We ran MACE-MPA-0 (machine-learned potential) on tetragonal WRu3NiSi5 (space group #99) and found that its bulk modulus is 262 GPa.

We ran EAM (force field) on Pt2Pd2Ni5 (space group C2/m) and found that its bulk modulus is 191 GPa.

When hexagonal PdSe (space group #194) is calculated with DFT (PBEsol), the bulk modulus is 133 GPa.

When tetragonal Cu8Ge (space group #139) is calculated with PET-OMat-S (machine-learned potential), the bulk modulus is 127 GPa.

When tetragonal Fe4PtAl5 (space group #123) is calculated with MACE-MPA-0 (machine-learned potential), the bulk modulus is 154 GPa.

We ran DFT (PBEsol) on tetragonal ZrIn3 (space group #139) and found that its bulk modulus is 88 GPa.

When cubic Cs2KMoF6 (space group #225) is calculated with DFT (PBEsol), the bulk modulus is 38 GPa.

We ran DFT (PBEsol) on orthorhombic RhPd3 (space group #65) and found that its bulk modulus is 226 GPa.

When tetragonal Zr2Pd2InP (space group #122) is calculated with PET-OMAD-S (machine-learned potential), the bulk modulus is 132 GPa.

We ran DFT (PBEsol) on tetragonal CrV3 (space group #129) and found that its bulk modulus is 216 GPa.

We ran DFT (r2SCAN) on tetragonal InGa2AlP4 (space group #111) and found that its bulk modulus is 84 GPa.

When tetragonal CdHgBe2S4 (space group #121) is calculated with MACE-MPA-0 (machine-learned potential), the bulk modulus is 63 GPa.